monoclinic HfO2
functional: PBEsol
calculated band gap E_g: 3.96 eV
measured: band gap = 6.0 eV (monoclinic, approximate)

AgPdNi2Si4 (Pm)
functional: PBEsol
mean distance d_avg of the 10 nearest atoms from the Ag site: 2.632 Å

AlInP2 (P-4m2)
functional: PET-OMat-S (machine-learned potential)
formation energy: -0.42 eV/atom

SnFe6Ge2Si3 (P3m1), under uniaxial strain of +3.6% in the [0001] direction, other dimensions fixed
functional: PBEsol
magnetic moment per atom: 0.59 μB per atom

Hf2LaKO6 (Fm-3m)
functional: PBEsol
calculated band gap E_g: 2.64 eV

TaFeBa2O6 (P4/mmm), under uniaxial strain of -4.5% in the [110] direction, other dimensions fixed
functional: r2SCAN
remark: not the ground state
near-Fermi-level density of states (DOS, window half-width ≈ 0.2 eV): 0.155 states/eV per atom
degree of spin polarisation around E_F: -68.23 %
largest atomic spin magnetic moment: 3.911 μB
E_strained − E_unstrained: 31.29 meV per atom
uniaxial stress (tension positive): -16.47 GPa

In2SeS (R3m)
functional: LDA
cell volume per atom: 26.6 Å^3/atom

NaLiCrO4 (Cmcm), +4.5% shear strain between [001] and [100]
functional: PET-OMat-S (machine-learned potential)
E_strained − E_unstrained: 2.059 meV per atom
tangential stress: 1.102 GPa